DFT results

| Compound | Functional | Remark | Insulator density [g/cm³] | Insulator's optical permittivity |
|---|---|---|---|---|
| film of a-Al0.5Ga0.5O1.09N0.27 on GaN | r2SCAN | a learned potential made the glass | 3.87 | 3.26 |
| film of a-Al0.8Hf0.2O1.6 on 4H-SiC | r2SCAN | a learned potential made the glass | 4.43 | 2.96 |
| film of a-Si0.7Hf0.3O2 on GaN | r2SCAN | a learned potential made the glass | 3.71 | 2.46 |
| film of a-Ba0.8Be0.2O on 4H-SiC | r2SCAN | a learned potential made the glass | 4.88 | 3.43 |
| film of a-Al0.9Si0.1O1.55 on GaN | r2SCAN | a learned potential made the glass | 2.67 | 2.49 |
| film of a-La2Sr2O5 on 4H-SiC | r2SCAN | a learned potential made the glass | 4.97 | 3.60 |
| film of a-Hf0.9Al0.1O1.95 on 4H-SiC | r2SCAN | a learned potential made the glass | 8.42 | 4.00 |
| film of a-Si0.7Ta0.3O1.84N0.2 on 4H-SiC | r2SCAN | a learned potential made the glass | 3.90 | 2.78 |
| film of a-Al0.8Sc0.2O1.29N0.14 on GaN | r2SCAN | a learned potential made the glass | 3.10 | 3.16 |
| film of a-DyYO3 on 4H-SiC | r2SCAN | a learned potential made the glass | 6.57 | 3.78 |